Calculated properties

Calculations on an O atom (neighbours Ga at 1.85 Å (which has 2 O), Zn at 2.00 Å (4 O), In at 2.20 Å (6 O), In at 2.36 Å (6 O); 3.06 Å from the defect) at an O vacancy holding one H (charge 0; as H on metal; the missing O was bonded to 2 In and 1 Ga; nearest metals Ga at 1.7 Å, In at 2.0 Å, In at 2.4 Å, Ga at 3.3 Å and Zn at 3.4 Å) in amorphous InGaZnO4 (cooled at 3 K/ps) with r²SCAN (remark: not checked against measurements; a learned potential made the glass; it may ionize in a larger cell; this form is never the stable one in HSE06) yield an A_iso(¹⁷O) of -49.7 MHz, a smallest-magnitude ¹⁷O A-tensor principal component of -40.0 MHz, an intermediate-magnitude ¹⁷O A-tensor principal component of -40.3 MHz and a principal ¹⁷O HFCC (largest in magnitude) of -68.6 MHz.

With HSE06 on r2SCAN geometries, we obtain for an O atom (neighbours Ga at 1.83 Å (which has 4 O), Ga at 1.86 Å (3 O), Ga at 1.89 Å (4 O); 4.01 Å from the defect) at an O vacancy holding one H (charge 0; as H on metal; the missing O was bonded to 1 In, 1 Ga and 1 Zn; nearest metals Zn at 2.3 Å, Ga at 2.4 Å, In at 2.6 Å, Ga at 2.9 Å and Zn at 3.1 Å) in amorphous 1:4:1 indium-gallium-zinc oxide (remark: not checked against measurements; a learned potential made the glass; this form is never the stable one in HSE06) an A_iso(¹⁷O) of -61.5 MHz, a smallest-magnitude ¹⁷O A-tensor principal component of -47.9 MHz, an intermediate-magnitude ¹⁷O A-tensor principal component of -48.3 MHz and a principal ¹⁷O HFCC (largest in magnitude) of -88.1 MHz.